V_O + H near the interface of a-HfO2 on a-InGaZn4O7, 0.9 Å into the amorphous InGaZn4O7 from interface 2 | HISS (remark: one site in one model; the glass itself may hold the carrier; the passivant doesn't stay bonded at the defect; a nearby site is lower; a lower state of another sort isn't counted; includes a wider rearrangement of the stack; the same calculation in HSE06 missed its lab check) | (+2/+1) charge transition level above the VBM of amorphous InGaZn4O7: 3.34 eV